compound & space group & case & lab value & functional & result \\
\hline
delafossite AgInO2 & R-3m & Hg substituting for In, 1 in 7 & - & DSH & calculated HOMO-LUMO gap 0.000 eV \\
graphite (C) & P6$_3$/mmc & - & - & MS0 & calculated HOMO-LUMO gap 0.000 eV \\
rutile TiO2 & P42/mnm & Re substituting for Ti, 1 in 16 & - & GW (G0W0@r2SCAN) & calculated HOMO-LUMO gap 1.531 eV \\
chalcopyrite ZnSnAs$_2$ & - & Pt-on-Sn substitution, 1 in 8 & - & HSE06 & calculated HOMO-LUMO gap 0.000 eV \\
Ga$_3$Al$_4$N$_7$ & C2/m & neutral vacant Al site (site 1 of 2), 42-atom cell & - & DD-RSH-CAM & calculated HOMO-LUMO gap 0.000 eV; total magnetic moment per cell 3 μ_B; maximum atom-resolved spin moment 0.471 μ_B \\
In$_7$GaP$_7$Sb & Cm & neutral In-on-P antisite defect (site 1 of 7), 32-atom cell & - & HSE06 & calculated HOMO-LUMO gap 0.000 eV \\
Cs2GeCl5Br & I4mm & Se substituting for Br, 1 in 4 & - & HSE06 & calculated HOMO-LUMO gap 1.560 eV; total magnetic moment per cell 1 μ_B; maximum atom-resolved spin moment 0.546 μ_B \\
InAl$_5$As$_6$ & C2 & neutral As-on-In antisite defect, 48-atom cell & - & GW (G0W0@PBE) & calculated HOMO-LUMO gap 0.795 eV \\
NaSc2BiO6 & R3 & cadmium replacing sodium, 1 in 4 & - & HSE06 & calculated HOMO-LUMO gap 0.000 eV \\
chalcopyrite CdGeAs$_2$ & - & Na-on-Ge substitution, 1 in 8 & - & HSE06 & calculated HOMO-LUMO gap 0.000 eV \\
Pt$_2$SSe & P$\bar{4}$m2 & neutral vacant Se site, 32-atom cell & - & rev-vdW-DF2 & calculated HOMO-LUMO gap 0.172 eV \\
InGaAlP3 & Pm & Ge substituting for Ga (site 1 of 2), 1 in 4 & - & HSE06 & calculated HOMO-LUMO gap 0.000 eV \\
In3PAsSb & Pm & Si substituting for As (site 1 of 2), 1 in 4 & - & PBEsol & calculated HOMO-LUMO gap 0.000 eV \\
BaRh2F12 & P-1 & neutral F vacancy (site 5 of 6), 30-atom cell & - & PBE0-1/3 & calculated HOMO-LUMO gap 2.711 eV; total magnetic moment per cell 7 μ_B; maximum atom-resolved spin moment 1.184 μ_B \\
BeO & P4$_2$/mnm & Ru-on-Be substitution, 1 in 16 & - & r²SCAN & calculated HOMO-LUMO gap 0.899 eV \\
Sn5S8Se2 & P-3m1 & Cl substituting for S (site 3 of 4), 1 in 24 & - & HSE06+D3(BJ) & calculated HOMO-LUMO gap 0.000 eV \\
monoclinic FeNbO4 & P2/c & - & optical gap 2.04 eV (monoclinic, powder, diffuse reflectance) & PBEsol & calculated HOMO-LUMO gap 0.194 eV; calculated max. energy gap near E$_F$ 0.233 eV \\
TiSi$_6$C$_7$ & Imm2 & Ge-on-C substitution (site 4 of 4), 7.14% Ge & - & EV93 & calculated HOMO-LUMO gap 0.071 eV \\
CdGaNO & Pca2$_1$ & Hg-on-Ga substitution, 1 in 8 & - & PBEsol & calculated HOMO-LUMO gap 0.000 eV \\
CdHg3Zn4S8 & P3m1 & neutral Zn vacancy (site 4 of 4), 48-atom cell & - & r2SCAN0 & calculated HOMO-LUMO gap 0.000 eV \\
Ga$_6$AlN$_3$P$_4$ & R3m & neutral vacant P site (site 1 of 4), 42-atom cell & - & OFR2 & calculated HOMO-LUMO gap 0.000 eV \\
Ba$_2$LaSbO$_6$ & C2/m & N-on-O substitution (4-fold site), 1 in 24 & - & DD-RSH-CAM & calculated HOMO-LUMO gap 3.993 eV; total magnetic moment per cell 1 μ_B; maximum atom-resolved spin moment 0.743 μ_B \\
Sc5Cu5O13 & P1 & - & - & HSE06 & calculated HOMO-LUMO gap 0.505 eV; maximum atom-resolved spin moment 0.690 μ_B \\
CsSbCl$_6$ & R$\bar{3}$ & - & - & N12-SX & calculated HOMO-LUMO gap 3.413 eV \\